1. Pb4HgTe5 (space group C2/m): MACE-MPA-0 (machine-learned potential) (remark: without LO-TO splitting) ω_max(Γ) 103 cm^-1
2. AgAuCdO2 (space group C2/c, no. 15): SevenNet-0 (machine-learned potential) (remark: without LO-TO splitting) ω_max(Γ) 498 cm^-1
3. Sr4GeS5 (space group I4/m, no. 87): PET-MAD-S 1.6 (machine-learned potential) (remark: without LO-TO splitting) ω_max(Γ) 246 cm^-1
4. ZnSb2SeSCl2 (space group Cm, no. 8): DFT (PBEsol) (remark: without LO-TO splitting) ω_max(Γ) 300 cm^-1
5. CrPt2 (space group Cm, no. 8): MACE-MPA-0 (machine-learned potential) (remark: without LO-TO splitting) ω_max(Γ) 225 cm^-1
6. Mg3Be3Se5Te (space group P3m1): DFT (PBEsol) (remark: without LO-TO splitting) ω_max(Γ) 545 cm^-1
7. Co6Ga2Al (space group C2/m): MACE-MPA-0 (machine-learned potential) (remark: without LO-TO splitting) ω_max(Γ) 306 cm^-1
8. Hf3NiO (space group Cmcm): PET-OMAD-S (machine-learned potential) (remark: without LO-TO splitting) ω_max(Γ) 441 cm^-1
9. Lu2Ni2O7 (space group Fd-3m, no. 227): DFT (PBEsol) (remark: without LO-TO splitting) ω_max(Γ) 636 cm^-1
10. Ca2MgS3 (space group P-3m1, no. 164): WC (remark: without LO-TO splitting) ω_max(Γ) 351 cm^-1
11. CuRh2Te4 (space group Fd-3m, no. 227): MACE-MPA-0 (machine-learned potential) (remark: without LO-TO splitting) ω_max(Γ) 206 cm^-1
12. NbAlW2Ru4Co8 (space group I4mm, no. 107): SevenNet-l3i5 (machine-learned potential) (remark: without LO-TO splitting) ω_max(Γ) 346 cm^-1
13. Pb3SiC (space group Cm): SevenNet-l3i5 (machine-learned potential) (remark: doubtful: it relaxed to a cell whose proportions differ from the given one's by over 8%; without LO-TO splitting) ω_max(Γ) 916 cm^-1
14. Ti4GaSiC2 (space group P-6m2, no. 187): PET-OMat-S (machine-learned potential) (remark: without LO-TO splitting) ω_max(Γ) 631 cm^-1
15. Si6H12N3OP (space group R3m, no. 160): MACE-MPA-0+D3(BJ) (machine-learned potential) (remark: doubtful: it relaxed to a cell whose proportions differ from the given one's by over 8%; without LO-TO splitting) ω_max(Γ) 2136 cm^-1
16. Zr10PdPt (space group C2/m, no. 12): EAM (force field) (remark: without LO-TO splitting) ω_max(Γ) 210 cm^-1
17. strontium digallide (SrGa2) (space group P6/mmm, no. 191): DFT (r2SCAN) (remark: without LO-TO splitting) ω_max(Γ) 220 cm^-1
18. RbSbF4 (space group C2, no. 5): DFT (PBEsol) (remark: without LO-TO splitting) ω_max(Γ) 477 cm^-1
19. MgHgBe2Te4 (space group R3m, no. 160): MACE-MPA-0+D3(BJ) (machine-learned potential) (remark: without LO-TO splitting) ω_max(Γ) 495 cm^-1
20. Cd3Hg2ZnS6 (space group P3m1, no. 156): MACE-MPA-0 (machine-learned potential) (remark: without LO-TO splitting) ω_max(Γ) 291 cm^-1
21. NbVRh6 (space group P-6m2, no. 187): DFT (r2SCAN) (remark: without LO-TO splitting) ω_max(Γ) 252 cm^-1
22. Nb2Cr4Mo3 (space group P-3m1, no. 164): SevenNet-0 (machine-learned potential) (remark: without LO-TO splitting) ω_max(Γ) 229 cm^-1
23. Sr2CdSeO6 (space group Fm-3m, no. 225): DFT (PBEsol) (remark: without LO-TO splitting) ω_max(Γ) 737 cm^-1
24. Zr3Cr2C2N3 (space group R3m, no. 160): MACE-MPA-0 (machine-learned potential) (remark: without LO-TO splitting) ω_max(Γ) 588 cm^-1
25. Y2PbSi (space group Amm2, no. 38): MACE-MPA-0 (machine-learned potential) (remark: without LO-TO splitting) ω_max(Γ) 229 cm^-1
26. Ba5Bi2OTe (space group P4/mmm, no. 123): SevenNet-0+D3(BJ) (machine-learned potential) (remark: without LO-TO splitting) ω_max(Γ) 241 cm^-1
27. SrMn3O4 (space group Cmmm, no. 65): DFT (PBEsol) (remark: without LO-TO splitting) ω_max(Γ) 558 cm^-1
28. PbAg2GeS3Se (space group P21, no. 4): PET-OMat-S (machine-learned potential) (remark: without LO-TO splitting) ω_max(Γ) 367 cm^-1
29. PbSnMgSe3 (space group Imm2): SevenNet-0 (machine-learned potential) (remark: without LO-TO splitting) ω_max(Γ) 195 cm^-1
30. Na2MgZrSeS3 (space group Pm): DFT (PBEsol) (remark: without LO-TO splitting) ω_max(Γ) 320 cm^-1
31. CrRu2ZnCd (space group Pmmn, no. 59): PET-OMat-S (machine-learned potential) (remark: without LO-TO splitting) ω_max(Γ) 286 cm^-1
32. TlAlPAs (space group I41md, no. 109): PET-MAD-S 1.6 (machine-learned potential) (remark: without LO-TO splitting) ω_max(Γ) 339 cm^-1